Calculated properties

According to HSE06 hybrid DFT, substitutional N at the O site in amorphous InGaZnO4 (at an O site originally bonded to Zn at 1.91 Å, In at 2.16 Å, In at 2.16 Å, In at 2.29 Å, Fermi level at the conduction band minimum, against ½N2 and ½O2) (remark: a learned potential made the glass; not checked against measurements, and a related check on crystals missed; one site in one model) has a formation energy (charge +1) of 6.30 eV and a formation energy (charge -1) of 3.95 eV. At the rev-vdW-DF2 level, Ru(cyclo[C(CH2)CHCHCHCH])(MeCp) adsorbed on Ru(0001) (remark: this method missed its lab check) shows a formation energy (against Ru(s), CH4(g) and H2(g)) of 10.23 eV. At the rev-vdW-DF2 level, OH adsorbed on O-precovered Mo(110) with 15.2 O atoms per nm² (1.12 nm² cell) (remark: this method missed its lab check on clean surfaces; the surface itself rearranges) shows a formation energy (against H2O(g) and H2(g)) of -0.17 eV and a change in adsorption energy from the clean surface (positive if weaker) of 1.25 eV. According to optB88-vdW//rev-vdW-DF2, CH3CHCHC adsorbed on the Ir(111) surface (remark: the same calculation in rev-vdW-DF2 missed its lab check) has a formation energy (against CH4(g) and H2(g)) of 2.87 eV. According to RPBE//rev-vdW-DF2, atomic carbon adsorbed on rhodium (111) with iodine preadsorbed at 6.0 atoms/nm² (1.01 nm² cell) (remark: the same calculation in rev-vdW-DF2 missed its lab check on clean surfaces) has a formation energy (against CH4(g) and H2(g)) of 2.52 eV and a change in adsorption energy from the clean surface (positive if weaker) of 0.76 eV. At the HSE06 hybrid DFT level, an interstitial N2 molecule in amorphous Ga2O3 (at a site beside a void where it rests at charge 0 as an N2 molecule, with N bonded to no metal, and N bonded to no metal, Fermi level at the conduction band minimum, against N2 gas) (remark: a learned potential made the glass; not checked against measurements; without dispersion; one site in one model) shows a formation energy (charge 0) of 0.21 eV.